V4BeSe8 [F-43m] / DFT (r2SCAN) / magnetization M 0.46 μ_B/atom
WRb2O2F4 [P2_1/m] / DFT (r2SCAN) / magnetization M 0.00 μ_B/atom
copper disulphide (CuS2) [P-42_1m] / rev-vdW-DF2 / magnetization M 0.00 μ_B/atom
ordered Cd0.5Zn0.5Se [P-4m2] / r2SCAN+rVV10 / magnetization M 0.00 μ_B/atom
PbNiTi [P-4m2] / DFT (PBEsol) / magnetization M 0.00 μ_B/atom
CaTa3ON5 [P32] / hybrid DFT (HSE06) / magnetization M 0.00 μ_B/atom
Lu2CrTh3O12 [Cmme] / DFT (r2SCAN) / magnetization M 0.00 μ_B/atom
GaCuGe2P4 [Pmm2] / r2SCAN+rVV10 / magnetization M 0.00 μ_B/atom
W2Si3As3S4 [P312] / r2SCAN+D4 / magnetization M 0.00 μ_B/atom
barium calcium tungsten oxide (Ba2CaWO6) [R-3] / r2SCAN+U / magnetization M 0.00 μ_B/atom
HgBe5I12 [I222] / DFT (r2SCAN) / magnetization M 0.00 μ_B/atom
chalcopyrite In0.5Ga0.5Sb / r2SCAN+rVV10 / magnetization M 0.00 μ_B/atom